Simulation summary

Calculations on B20 cobalt monosilicide with DFT-PBEsol (remark: not checked against measurements) yield a ballistic conductance per area (across the (001) plane) of 0.0747 ×10¹⁵ S/m², a ballistic conductance per area (across the (110) plane) of 0.0754 ×10¹⁵ S/m², a ballistic conductance per area (across the (111) plane) of 0.0771 ×10¹⁵ S/m² and a ballistic conductance per area (mean over all planes) of 0.0755 ×10¹⁵ S/m².
With DFT-PBEsol, we obtain for tetragonal Hf2Ni (I4/mcm) (r2SCAN-relaxed structure) a ballistic conductance per area (across the (001) plane) of 0.367 ×10¹⁵ S/m², a ballistic conductance per area (across the (100) plane) of 0.327 ×10¹⁵ S/m², a ballistic conductance per area (across the (110) plane) of 0.313 ×10¹⁵ S/m², a ballistic conductance per area (across the (101) plane) of 0.357 ×10¹⁵ S/m² and a ballistic conductance per area (across the (111) plane) of 0.346 ×10¹⁵ S/m².
With RPBE, we obtain for tetragonal Ag2CaGe2 (I4/mmm) (remark: not checked against measurements) a ballistic conductance per area (across the (001) plane) of 0.576 ×10¹⁵ S/m², a ballistic conductance per area (across the (100) plane) of 0.408 ×10¹⁵ S/m², a ballistic conductance per area (across the (110) plane) of 0.424 ×10¹⁵ S/m², a ballistic conductance per area (across the (101) plane) of 0.438 ×10¹⁵ S/m², a ballistic conductance per area (across the (111) plane) of 0.429 ×10¹⁵ S/m² and a ballistic conductance per area (mean over all planes) of 0.472 ×10¹⁵ S/m².
With DFT-PBEsol, we obtain for hexagonal GeLi2Zn (P6_3/mmc) (r2SCAN-relaxed structure) a ballistic conductance per area (across the (0001) plane) of 0.0745 ×10¹⁵ S/m², a ballistic conductance per area (across the (10-10) plane) of 0.208 ×10¹⁵ S/m², a ballistic conductance per area (across the (11-20) plane) of 0.207 ×10¹⁵ S/m² and a ballistic conductance per area (across the (10-11) plane) of 0.194 ×10¹⁵ S/m².
Calculations on orthorhombic tungsten diphosphide (r2SCAN-optimized geometry with lattice parameters a < c < b) with DFT-PBEsol yield a ballistic conductance per area (across the (001) plane) of 0.221 ×10¹⁵ S/m², a ballistic conductance per area (across the (100) plane) of 0.205 ×10¹⁵ S/m², a ballistic conductance per area (across the (010) plane) of 0.115 ×10¹⁵ S/m², a ballistic conductance per area (across the (110) plane) of 0.200 ×10¹⁵ S/m², a ballistic conductance per area (across the (101) plane) of 0.201 ×10¹⁵ S/m² and a ballistic conductance per area (across the (011) plane) of 0.216 ×10¹⁵ S/m².
With r2SCAN+SOC, we obtain for orthorhombic Lu3Os (Pnma) (r2SCAN-optimized geometry with lattice parameters c < a < b) a ballistic conductance per area (across the (111) plane) of 0.187 ×10¹⁵ S/m².
Calculations on Pt7Cu (Fm-3m) (r2SCAN structure) with r2SCAN+SOC yield a ballistic conductance per area (across the (001) plane) of 1.26 ×10¹⁵ S/m², a ballistic conductance per area (across the (110) plane) of 1.28 ×10¹⁵ S/m² and a ballistic conductance per area (across the (111) plane) of 1.21 ×10¹⁵ S/m².
Calculations on NiSi (Pmmn) (with the a axis shorter than b) with DFT-r2SCAN (remark: not checked against measurements) yield a ballistic conductance per area (across the (001) plane) of 0.600 ×10¹⁵ S/m², a ballistic conductance per area (across the (100) plane) of 0.513 ×10¹⁵ S/m², a ballistic conductance per area (across the (010) plane) of 0.490 ×10¹⁵ S/m², a ballistic conductance per area (across the (110) plane) of 0.505 ×10¹⁵ S/m², a ballistic conductance per area (across the (101) plane) of 0.576 ×10¹⁵ S/m² and a ballistic conductance per area (across the (011) plane) of 0.554 ×10¹⁵ S/m².
Calculations on Ba2Pd5Ge4 (Cmce) (r2SCAN structure, axes c < a < b) with r2SCAN+SOC yield a ballistic conductance per area (across the (111) plane) of 0.289 ×10¹⁵ S/m².
Calculations on W (Im-3m) with RPBE (remark: not checked against measurements) yield a ballistic conductance per area (across the (001) plane) of 0.896 ×10¹⁵ S/m², a ballistic conductance per area (across the (110) plane) of 0.818 ×10¹⁵ S/m², a ballistic conductance per area (across the (111) plane) of 0.859 ×10¹⁵ S/m² and a ballistic conductance per area (mean over all planes) of 0.858 ×10¹⁵ S/m².
With DFT-r2SCAN, we obtain for orthorhombic Rh2Si (Pnma) (remark: not checked against measurements) a ballistic conductance per area (across the (111) plane) of 0.516 ×10¹⁵ S/m² and a ballistic conductance per area (mean over all planes) of 0.537 ×10¹⁵ S/m².
Calculations on tetragonal LuPt2Si2 (I4/mmm) (r2SCAN-relaxed structure) with r2SCAN+SOC yield a ballistic conductance per area (across the (001) plane) of 0.653 ×10¹⁵ S/m², a ballistic conductance per area (across the (100) plane) of 0.568 ×10¹⁵ S/m², a ballistic conductance per area (across the (110) plane) of 0.569 ×10¹⁵ S/m², a ballistic conductance per area (across the (101) plane) of 0.596 ×10¹⁵ S/m² and a ballistic conductance per area (across the (111) plane) of 0.586 ×10¹⁵ S/m².
Calculations on tetragonal CaCu2Si2 (I4/mmm) with RPBE (remark: not checked against measurements) yield a ballistic conductance per area (across the (001) plane) of 0.671 ×10¹⁵ S/m², a ballistic conductance per area (across the (100) plane) of 0.540 ×10¹⁵ S/m², a ballistic conductance per area (across the (110) plane) of 0.537 ×10¹⁵ S/m², a ballistic conductance per area (across the (101) plane) of 0.571 ×10¹⁵ S/m², a ballistic conductance per area (across the (111) plane) of 0.551 ×10¹⁵ S/m² and a ballistic conductance per area (mean over all planes) of 0.593 ×10¹⁵ S/m².
With TASK, we obtain for hexagonal Li2Pt (P6/mmm) (remark: not checked against measurements; the lattice has imaginary phonons at 295 K in one or more functionals) a ballistic conductance per area (across the (0001) plane) of 0.869 ×10¹⁵ S/m², a ballistic conductance per area (across the (10-10) plane) of 0.313 ×10¹⁵ S/m², a ballistic conductance per area (across the (11-20) plane) of 0.304 ×10¹⁵ S/m², a ballistic conductance per area (across the (10-11) plane) of 0.722 ×10¹⁵ S/m² and a ballistic conductance per area (mean over all planes) of 0.554 ×10¹⁵ S/m².
Calculations on Ti2Sn3 (Cmce) (r2SCAN structure, axes a < c < b) with DFT-r2SCAN yield a ballistic conductance per area (across the (111) plane) of 0.238 ×10¹⁵ S/m².
With r2SCAN+SOC, we obtain for orthorhombic CuHfSi (Pnma) (geometry optimized at the r²SCAN level, axis convention b < a < c) a ballistic conductance per area (across the (001) plane) of 0.334 ×10¹⁵ S/m², a ballistic conductance per area (across the (100) plane) of 0.468 ×10¹⁵ S/m², a ballistic conductance per area (across the (010) plane) of 0.370 ×10¹⁵ S/m², a ballistic conductance per area (across the (110) plane) of 0.392 ×10¹⁵ S/m², a ballistic conductance per area (across the (101) plane) of 0.436 ×10¹⁵ S/m² and a ballistic conductance per area (across the (011) plane) of 0.367 ×10¹⁵ S/m².
With DFT-PBEsol, we obtain for Heusler Cu2InZr (r2SCAN-relaxed structure) a ballistic conductance per area (across the (001) plane) of 0.539 ×10¹⁵ S/m², a ballistic conductance per area (across the (110) plane) of 0.571 ×10¹⁵ S/m² and a ballistic conductance per area (across the (111) plane) of 0.606 ×10¹⁵ S/m².
Calculations on hexagonal IrLi (P-6m2) with RPBE (remark: not checked against measurements) yield a ballistic conductance per area (across the (0001) plane) of 0.0712 ×10¹⁵ S/m², a ballistic conductance per area (across the (10-10) plane) of 1.13 ×10¹⁵ S/m², a ballistic conductance per area (across the (11-20) plane) of 1.19 ×10¹⁵ S/m², a ballistic conductance per area (across the (10-11) plane) of 1.00 ×10¹⁵ S/m² and a ballistic conductance per area (mean over all planes) of 0.915 ×10¹⁵ S/m².
Calculations on A15 Mo3Ga (Pm-3n) (r2SCAN structure) with LAK yield a ballistic conductance per area (across the (001) plane) of 0.620 ×10¹⁵ S/m², a ballistic conductance per area (across the (110) plane) of 0.551 ×10¹⁵ S/m² and a ballistic conductance per area (across the (111) plane) of 0.554 ×10¹⁵ S/m².
With LAK, we obtain for orthorhombic B3Mo3Ni (Cmcm) (relaxed using the r2SCAN functional, a the shortest axis and c the longest) a ballistic conductance per area (across the (111) plane) of 0.506 ×10¹⁵ S/m².
Calculations on tetragonal In3Rh (P4_2/mnm) (r2SCAN-relaxed structure) with DFT-PBEsol yield a ballistic conductance per area (across the (001) plane) of 0.214 ×10¹⁵ S/m², a ballistic conductance per area (across the (100) plane) of 0.171 ×10¹⁵ S/m², a ballistic conductance per area (across the (110) plane) of 0.161 ×10¹⁵ S/m², a ballistic conductance per area (across the (101) plane) of 0.187 ×10¹⁵ S/m² and a ballistic conductance per area (across the (111) plane) of 0.182 ×10¹⁵ S/m².
Calculations on tetragonal In5IrLa (P4/mmm) (r2SCAN-relaxed structure) with DFT-r2SCAN yield a ballistic conductance per area (across the (001) plane) of 0.334 ×10¹⁵ S/m², a ballistic conductance per area (across the (100) plane) of 0.427 ×10¹⁵ S/m², a ballistic conductance per area (across the (110) plane) of 0.463 ×10¹⁵ S/m², a ballistic conductance per area (across the (101) plane) of 0.415 ×10¹⁵ S/m² and a ballistic conductance per area (across the (111) plane) of 0.446 ×10¹⁵ S/m².
With DFT-PBEsol, we obtain for orthorhombic CdPt2Sr2 (Immm) (relaxed using the r2SCAN functional, a the shortest axis and c the longest) a ballistic conductance per area (across the (111) plane) of 0.502 ×10¹⁵ S/m².
With DFT-r2SCAN, we obtain for hexagonal Co6Ge6Zr (P6/mmm) (r2SCAN-relaxed structure) a ballistic conductance per area (across the (0001) plane) of 0.756 ×10¹⁵ S/m², a ballistic conductance per area (across the (10-10) plane) of 0.309 ×10¹⁵ S/m², a ballistic conductance per area (across the (11-20) plane) of 0.314 ×10¹⁵ S/m² and a ballistic conductance per area (across the (10-11) plane) of 0.460 ×10¹⁵ S/m².
Calculations on B82-AlZr2 (r2SCAN-relaxed structure) with DFT-PBEsol yield a ballistic conductance per area (across the (0001) plane) of 0.702 ×10¹⁵ S/m², a ballistic conductance per area (across the (10-10) plane) of 0.532 ×10¹⁵ S/m², a ballistic conductance per area (across the (11-20) plane) of 0.540 ×10¹⁵ S/m² and a ballistic conductance per area (across the (10-11) plane) of 0.612 ×10¹⁵ S/m².
Calculations on ScIr3B4 (P63/m) (r2SCAN structure) with DFT-r2SCAN yield a ballistic conductance per area (across the (0001) plane) of 0.166 ×10¹⁵ S/m², a ballistic conductance per area (across the (10-10) plane) of 0.128 ×10¹⁵ S/m², a ballistic conductance per area (across the (11-20) plane) of 0.128 ×10¹⁵ S/m² and a ballistic conductance per area (across the (10-11) plane) of 0.156 ×10¹⁵ S/m².
Calculations on orthorhombic SrZn2 (Imma) (r2SCAN-optimized geometry with lattice parameters a < c < b) with DFT-r2SCAN yield a ballistic conductance per area (across the (001) plane) of 0.376 ×10¹⁵ S/m², a ballistic conductance per area (across the (100) plane) of 0.367 ×10¹⁵ S/m², a ballistic conductance per area (across the (010) plane) of 0.383 ×10¹⁵ S/m², a ballistic conductance per area (across the (110) plane) of 0.371 ×10¹⁵ S/m², a ballistic conductance per area (across the (101) plane) of 0.375 ×10¹⁵ S/m² and a ballistic conductance per area (across the (011) plane) of 0.377 ×10¹⁵ S/m².
Calculations on D023-Ga3Zr (r2SCAN-relaxed structure) with r2SCAN+SOC yield a ballistic conductance per area (across the (001) plane) of 0.296 ×10¹⁵ S/m², a ballistic conductance per area (across the (100) plane) of 0.455 ×10¹⁵ S/m², a ballistic conductance per area (across the (110) plane) of 0.460 ×10¹⁵ S/m², a ballistic conductance per area (across the (101) plane) of 0.451 ×10¹⁵ S/m² and a ballistic conductance per area (across the (111) plane) of 0.456 ×10¹⁵ S/m².
With DFT-r2SCAN, we obtain for BaCuSn2 (Cmcm) (r2SCAN structure, axes c < a < b) a ballistic conductance per area (across the (111) plane) of 0.415 ×10¹⁵ S/m².
Calculations on epsilon-dititanium nitride (P4_2/mnm) with RPBE (remark: not checked against measurements) yield a ballistic conductance per area (across the (001) plane) of 0.794 ×10¹⁵ S/m², a ballistic conductance per area (across the (100) plane) of 0.430 ×10¹⁵ S/m², a ballistic conductance per area (across the (110) plane) of 0.427 ×10¹⁵ S/m², a ballistic conductance per area (across the (101) plane) of 0.720 ×10¹⁵ S/m², a ballistic conductance per area (across the (111) plane) of 0.674 ×10¹⁵ S/m² and a ballistic conductance per area (mean over all planes) of 0.573 ×10¹⁵ S/m².
Calculations on Ni3Sn (Pmmn) (with the a axis shorter than b) with DFT-HSE06 (remark: not checked against measurements; this method has a lower state, which isn't used) yield a ballistic conductance per area (across the (111) plane) of 0.763 ×10¹⁵ S/m² and a ballistic conductance per area (mean over all planes) of 0.754 ×10¹⁵ S/m².
Calculations on tetragonal GaZr2 (I4/mcm) (r2SCAN-relaxed structure) with DFT-r2SCAN yield a ballistic conductance per area (across the (001) plane) of 0.670 ×10¹⁵ S/m², a ballistic conductance per area (across the (100) plane) of 0.524 ×10¹⁵ S/m², a ballistic conductance per area (across the (110) plane) of 0.516 ×10¹⁵ S/m², a ballistic conductance per area (across the (101) plane) of 0.681 ×10¹⁵ S/m² and a ballistic conductance per area (across the (111) plane) of 0.648 ×10¹⁵ S/m².